First-principles data

According to DFT-r2SCAN, the (11$\bar{2}$0) surface of Sr$_2$TeBr$_2$ (space group P$\bar{3}$m1, #164) (d$_{slab}$ = 4.7 Å) has a surface energy of 0.38 J/m².
At the DFT-r2SCAN level, the (110) surface of Cd$_2$SeTe (space group Pmn2$_1$, #31) (d$_{slab}$ = 8.0 Å) shows a surface energy of 0.54 J/m².
According to HSE12s, the (100) surface of RbAuS$_2$ (space group P4/mbm, #127) (d$_{slab}$ = 15.3 Å) (remark: doubtful: it includes the strain energy of another functional's geometry) has a surface energy of 0.18 J/m².
At the DFT (LDA) level, the (001) surface of vanadium(IV) oxide(R) (d$_{slab}$ = 7.0 Å) (remark: doubtful: it includes the strain energy of another functional's geometry) shows a surface energy of 1.74 J/m².
According to DFT-HSE06, the (110) surface of FeCr2Se4 (space group C2/m) (17.0 Å film) (remark: doubtful: it includes the strain energy of another functional's geometry) has a surface energy of 0.52 J/m².
According to DFT-PBEsol, the (11$\bar{2}$0) surface of Rb$_2$KAt$_3$ (space group P$\bar{3}$m1, #164) (d$_{slab}$ = 7.8 Å) has a surface energy of 0.17 J/m².
According to DFT (LDA), the (110) surface of TaCoAl$_2$ (space group P4/mmm, #123) (d$_{slab}$ = 12.0 Å) (remark: doubtful: it includes the strain energy of another functional's geometry) has a surface energy of 2.65 J/m².
According to r2SCAN+D3(BJ)+SOC, the (111) surface of Ti$_6$CSb$_2$ (space group Fm$\bar{3}$m, #225) (d$_{slab}$ = 19.1 Å) (remark: doubtful: it includes the strain energy of another functional's geometry) has a surface energy of 1.83 J/m².